DFT results

HSE06 with spin–orbit coupling run on ZnxCd1−xSe (x = 0.5625)–MgS heterointerface (substrate: Zn0.75Cd0.25Se(001)) finished: conduction band offset ΔEc (positive if lower in the first layer) = 1.07 eV, valence band offset ΔEv (positive if lower in the second layer) = 1.54 eV, calculated energy gap of the first layer = 1.79 eV, calculated energy gap of the second layer = 4.40 eV
r2SCAN with HSE06 band edges run on W on ZnS(110) (remark: this method failed a lab check: a barrier's change between two contacts on one III–V crystal; this method failed a lab check: a barrier's change between two nitrides or other such compounds on Si or Ge) finished: n-type barrier height = 1.46 eV, p-type barrier height = 1.90 eV
r2SCAN+rVV10 run on LiF(100) (Fm-3m)/PbS(100) (Fm-3m) finished: separation work = 0.302 J m-2, shortest nearest-neighbor distance across the interface = 2.85 Å, interface dipole potential = -0.320 eV
HSE06 with spin–orbit coupling run on InAs–In0.25Al0.5625Ga0.1875As0.4375Sb0.5625 heterointerface (substrate: InP(001)) finished: conduction band offset ΔEc (positive if lower in the first layer) = 1.12 eV, valence band offset ΔEv (positive if lower in the second layer) = -0.177 eV, calculated energy gap of the first layer = 0.319 eV, calculated energy gap of the second layer = 1.26 eV
r2SCAN+rVV10 run on CsF(100) (Fm-3m)/RbErS2(0001) (R-3m) finished: separation work = 0.334 J m-2, shortest nearest-neighbor distance across the interface = 2.62 Å, interface dipole potential = 1.66 eV
DFT-r2SCAN run on HoCoNi2Be2 (Cmmm, orthorhombic), (221) facet finished: work function = 4.0 eV
DFT-r2SCAN run on Zn2GaTi2N5 (Cc, monoclinic) finished: mass density = 5.13 g/cm³, E_hull (compound itself excluded from the hull) = 23 meV/atom, crystal binding energy relative to isolated atoms = 4.87 eV atom⁻¹
r2SCAN+rVV10 run on Ir(111) (Fm-3m)/Nb3Au(111) (Pm-3n) finished: separation work = 5.38 J m-2, shortest nearest-neighbor distance across the interface = 2.54 Å, Φ(film) − Φ(substrate) = 1.57 eV